Simulation summary

compound; symmetry; method; result
HfScB4; #71; DFT (r2SCAN); volume per atom 9.9 Å³ per atom
ordered Ba0.25Sr0.75Pt2; #160; DFT (r2SCAN); "C11 201 GPa; C12 92.8 GPa; C13 86.8 GPa; C33 203 GPa; C44 47.9 GPa; C14 -8.2 GPa"
potassium manganate; #62; r2SCAN+U; "electron DOS effective mass 2.6 mₑ; electron effective density of states (Nc) at 300 K 1e+20 cm^-3; ΔE to next CB (same spin) 0.00 eV; absolute energy difference between the majority- and minority-spin conduction band edges 0.92 eV; hole mass 5.1 mₑ; effective hole mass for density of states calculations 3.5 mₑ"
VPb2Br6; #148; r2SCAN+U+rVV10; "electron DOS effective mass 0.47 mₑ; electron effective density of states (Nc) at 300 K 8.1e+18 cm^-3; ΔE to next CB (same spin) 0.86 eV; hole mass 7.6 mₑ; effective hole mass for density of states calculations 11 mₑ; valence band effective density of states Nv at 300 K 8.7e+20 cm^-3"
Na3GdI2Br4; C2; r2SCAN+rVV10; average gadolinium spin moment with its induced spin polarisation included 7 μ_B
ErNaP4O12; #14; DFT (r2SCAN); me* 0.54 mₑ
EuAl2Se4; Cccm; r2SCAN+rVV10; "effective mass of electrons along the crystallographic a axis 0.49 mₑ; electron effective mass along b 0.55 mₑ; effective electron mass in the c direction 1.3 mₑ"
HfCaCl6; #163; r2SCAN+rVV10; "in-plane (ab) hole effective mass 4.4 mₑ; mh* along c 0.93 mₑ"